First-principles data

When the WHfN (11-20) surface (P3m1, No. 156) (thickness t = 7.8 Å) is calculated with GGA-PBEsol, the work function is 3.47 eV.